formula; space group; system; method; strongest infrared line between 50 and 140 cm⁻¹ [cm⁻¹]; strength of the strongest infrared line between 50 and 140 cm⁻¹ [km/mol per formula unit]; strength per volume of all the infrared lines between 50 and 140 cm⁻¹ [km/mol per Å³]; share of the strongest infrared line between 50 and 140 cm⁻¹ in the strength of all [%]; highest vibration at Γ, without the longitudinal shift [cm⁻¹]
MgMnTe2; P-4m2; window: 50 140; DFT (r2SCAN); 54; 0; 0.00; 0.00; 262